Simulation summary

Formula, Space group, Case, Method, Calculated bandgap energy [eV]
Ti3Zn2Sn, P4/mmm, -, hybrid DFT (HSE06), 0.00
BeZn4Se2Te3, Cm, at 1 GPa, DFT (PBEsol), 1.21
trigonal Cd3Mg3Se2Te4, "P3m1, No. 156", "biaxial ε∥ = -1%, (0001) plane", PBEsol+D3(BJ), 0.80
ZnCdSn2P2As2, C2, +2% uniaxial strain along [001], MS1, 0.33
tetragonal PbSiO4, "P-421m, No. 113", at the lattice parameters of SnSiO4, HLE17, 1.09
AlBNP, P3m1, "+1.5% biaxial strain in the (0001) plane, other dimensions held", vdW-DF3-opt2, 1.25
rhombohedral lead tin selenide Pb4SnSe5, "R-3m, No. 166", -, DFT-LDA, 0.00
monoclinic CdCu2GeSSe3, "Cm, No. 8", under 3 GPa pressure, HSE12s, 1.37
Co2MnSb, Fm-3m, on the lattice of Co2MnGa, WC, 0.00
orthorhombic HfCdAg2Se2Te2, "Fmm2, No. 42", -, hybrid DFT (HSE06), 1.43
Al7N2P4As, R3m, -, hybrid DFT (HSE06), 0.45
rhombohedral Ge3Si, "R3m, No. 160", -, HSE12, 1.24